{"compound": "polar orthorhombic HfO2", "space_group": "Pca2_1", "system": "oxygen–hydrogen complex (O_i–H_i), charge 0, spin 1/2, about C1 symmetry, nucleus: Hf with 8 O at 2.09 to 2.58 Å, 2.12 Å from the atom with the most spin", "method": "DD-PBE0 on HSE06 geometries", "remark": "this charge is never the stable one; the electron may be partly the host's own; the isotropic part lacks core polarization", "isotropic component of the ¹⁷⁷Hf hyperfine tensor [MHz]": -11.8, "axial part (A∥ − A_iso)/2 of the ¹⁷⁷Hf hyperfine tensor [MHz]": 0.60}